First-principles data

r2SCAN+rVV10 run on PbCdS2 (P-6m2) finished: V/N = 31.3 Å³ per atom
DFT (PBEsol) run on CoMnNiPd (#25), +4.5% biaxial strain in the (001) plane finished: first-shell Mn bond distance (max.) = 2.754 angstrom, out-of-plane strain ε⊥ for the (001) orientation = -2.577 %
DFT (PBE) run on Al3ScN4 (P-43m), +1.6% uniaxial strain along [110] finished: calculated minimum direct energy gap = 3.610 eV
DFT (PBE) run on Cs2N2SeZn3 (#191), on the lattice of Cs2Zn3N2S finished: mean NN distance = 2.487 angstrom, average Se-site bond length (6 nearest neighbors) = 3.638 angstrom
PBE0 run on AlAs4Ga4Sb (#44), -2.4% uniaxial strain along [001] finished: calculated energy band gap = 1.35 eV
DFT (PBEsol) run on CaCrCl5 (C2/c), on the lattice of CaTiCl5 (remark: doubtful) finished: directional harmonic mean hole mass ⟨1/mh*⟩⁻¹ = 3.303 m0
Tersoff (force field) run on ordered Ge0.625Si0.375 (#156) (remark: without LO-TO splitting) finished: highest phonon wavenumber at q = 0 (without LO–TO splitting) = 437 cm⁻¹
DFT (PBEsol) run on zinc metastannate (#12), -1% uniaxial strain along [010] (remark: doubtful) finished: directional harmonic mean hole mass ⟨1/mh*⟩⁻¹ = 2.829 m0
HSE06@PBE run on sodium metasilicate (#36), +2% biaxial strain in the (010) plane, other dimensions held finished: calculated minimum direct energy gap = 5.776 eV
DFT (PBE) run on Heusler MnNi2Sn (Fm-3m) finished: net spin moment = 1.02 Bohr magnetons per atom [expt.: saturation moment per atom 1.02 μB]
PBE+D3(BJ) run on Sr2SnPbO6 (P4/mmm), at 4 GPa (remark: doubtful) finished: density of states within about 0.2 eV of the Fermi energy = 0.020 states/eV per atom
Stillinger-Weber (force field) run on CdHg3S3Te (P3m1) finished: bulk modulus B = 58 GPa
PET-OMAD-S (machine-learned potential) run on C4TaTiV2 (#13) finished: V/N = 9.6 Å³ per atom
DFT (PBEsol) run on pyrochlore lutetium titanate finished: V/N = 11.3 Å³ per atom
DFT (PBE) run on cryolite-type Cl6Na3Sc, -1.6% biaxial strain in the (001) plane finished: lowest Γ-point phonon frequency excluding acoustic modes (imaginary reported as negative) = 36.37 cm⁻¹, mean clamped-ion dielectric constant = 2.888
DFT-LDA run on NbSe2SnTe2, nanosheet, +2.4% biaxial strain in its plane (remark: doubtful) finished: E_vac − EF = 5.35 eV